First-principles data

crystal, case, theory, remark, segregation energy from the same sort of site in bulk TiSi2 (negative if bound) at the most stable site [eV]
substitutional Si (on Ti) at the (101) twin interface in Strukturbericht C54 TiSi2, "areal solute density 1.24 atoms/nm², lattice parameters ordered a < b < c", GGA-PBEsol, not checked against measurements, -0.48